Computed values

| Formula | Symmetry | System | Theory | Remark | Result | experiment |
|---|---|---|---|---|---|---|
| FHY | F-43m | under 4 GPa | LDA | doubtful; without LO-TO splitting | highest zone-center phonon frequency 1031 cm⁻¹ | - |
| Na2GeO3 (sodium metagermanate) | Cmc21 | - | r2SCAN0 | - | calculated band gap 5.99 eV | - |
| CuF8Na4Pd | P-1 | (100) plane strained biaxially by +0.8% | HSE06 | - | largest spin moment on one atom 0.815 μB | - |
| dyscrasite (Ag3Sb) | Pmm2 | uniaxial strain ∥ [001]: -2% | LDA | - | density of states within about 0.2 eV of the Fermi level 0.297 states/eV per atom; mean Fermi velocity 9.186 10⁵ m/s | - |
| HfSe2Te2Zr | - | two-dimensional crystal, uniaxial Δa/a_0 = +3%, with a the shortest lattice vector | PBE | - | transverse strain in the plane -0.566 % | - |
| Ga2AlSb3 | Imm2 | at 1.5 GPa | PBE+D3(BJ) | - | volume 28.5 Å³ per atom | - |
| zinc-blende carborundum | - | uniaxial strain ∥ [110]: -3% | PBE | - | lowest optical phonon at the zone centre (negative if imaginary) 776.2 cm⁻¹; mean electronic relative permittivity 6.965; long-wavelength refractive index (mean over directions) 2.639 | unstrained SiC (3C, F-43m): electronic permittivity = 6.52; unstrained SiC (β, F-43m): refractive index = 2.647 (at 589 nm) |
| GeO8Si2Zr | C2 | - | PW91 | doubtful | hole mass (harmonic mean over directions) 3.040 m_e | - |
| Mg3La | Fm-3m | - | PBE | without LO-TO splitting | highest zone-center phonon frequency 223 cm⁻¹ | - |
| TaWMo2Si8 | Pmmm | +0.75% biaxial strain in the (100) plane | PET-OMat-S (machine-learned potential) | - | volume 14.0 Å³ per atom | - |
| MnP-type IrSi | Pnma | at 7.5 GPa | MS2 | - | calculated band gap 0.00 eV | - |
| rock-salt silver monobromide | - | - | WC | - | mean electron effective mass 0.18 electron masses | electron mass = 0.287 m_e |
| B2 CuZr | - | (111) plane strained biaxially by -1.5% | PBE | - | volume 17.2 Å³ per atom | - |
| O5TaV | Pm | - | LDA | - | lattice constant a 3.740 Å; lattice constant b 3.605 Å; lattice constant c 6.292 Å; density 6.209 g/cm³; mean distance to the nearest neighbour 1.814 Å; β of the conventional cell 100.5 ° | - |
| GaIn3SSe3 | P3m1 | (0001) plane strained biaxially by -2.4% | PET-OMat-S+D3(BJ) (machine-learned potential) | - | volume 26.4 Å³ per atom | - |
| Bi7Cs3Se12 | Cm | - | PBE | - | hole mass (harmonic mean over directions) 0.302 m_e | - |
| θ-dinickel silicide | - | - | rSCAN | - | density of states within about 0.2 eV of the Fermi level 0.536 states/eV per atom | - |
| Hf3N5Ti2 | R-3m | under uniaxial strain of +1% in the [11-20] direction, other dimensions fixed | MACE-MPA-0 (machine-learned potential) | - | energy relative to the unstrained cell 1.490 meV/atom; uniaxial stress, positive in tension 4.325 GPa | - |
| Al4AsPSb2 | Pmm2 | Pm order with 62% unlike pairs | PET-OMat-S (machine-learned potential) | - | energy relative to the Pm order with 46% unlike pairs 16.29 meV/atom | - |
| CdIn2Li | F-43m | - | PET-MAD-S 1.6 (machine-learned potential) | - | formation energy -0.13 eV per atom | - |
| PdSi2Ti | Pmc21 | - | PBEsol | - | formation energy -0.56 eV per atom | - |
| InLa2O6Sc | P21/c | - | MACE-MPA-0 (machine-learned potential) | - | formation energy -3.19 eV per atom | - |
| Ni4GeSi3 | Pm | +1% uniaxial strain along [100] | LDA | - | calculated band gap 0.00 eV | - |
| Mo3W | P2/m | (001) biaxial strain, ε_∥ = +3%, ε_⊥ = 0 | BLYP | - | density of states within about 0.2 eV of the Fermi level 0.635 states/eV per atom | - |
| Mo (molybdenum) | - | - | PBEsol | - | elastic constant C44 110.0 GPa; Poisson's ratio (Hill average) 0.301; longitudinal speed of sound in a polycrystal 6.601 km/s; transverse speed of sound in a polycrystal 3.524 km/s; elastic Debye temperature 471.5 K | C44 = 110 GPa (bcc, single crystal, 298 K), Poisson's ratio = 0.32, longitudinal speed of sound = 6.29 km/s (293 K), transverse speed of sound = 3.4 km/s (293 K), Debye temperature = 450 K (calorimetric, low-temperature limit) |
| Sn2GeSi5 | Pmm2 | - | PET-OMAD-S (machine-learned potential) | - | formation energy 0.09 eV per atom | - |
| LiGaS2 (lithium gallium disulfide) | P3m1 | - | PET-MAD-S 1.6 (machine-learned potential) | - | formation energy -1.09 eV per atom | - |
| Ta2WCo9 | R3m | +1.5% uniaxial strain along [0001], other dimensions held | PBEsol | - | density of states within about 0.4 eV of the Fermi level 1.001 states/eV per atom; energy relative to the unstrained cell 4.073 meV/atom; uniaxial stress, positive in tension 7.673 GPa | - |
| cubic perovskite lead(II) zirconate | - | - | r2SCANh | - | calculated smallest direct gap 3.511 eV | - |
| cubic SrTiO3 | Pm-3m | -2.4% biaxial strain in the (110) plane | MACE-MPA-0+D3(BJ) (machine-learned potential) | - | energy relative to the unstrained cell 16.76 meV/atom; mean in-plane stress, positive in tension -9.654 GPa | - |
| GaNi2Zn | Pmm2 | - | PBE | - | lattice constant a 2.833 Å; lattice constant b 5.973 Å; lattice constant c 8.702 Å; density 8.540 g/cm³; mean distance to the nearest neighbour 2.498 Å; shortest distance from Ga to its first shell of neighbours 2.475 Å | - |
| CoNi2Si6 | Immm | - | MACE-MPA-0 (machine-learned potential) | - | formation energy -0.42 eV per atom | - |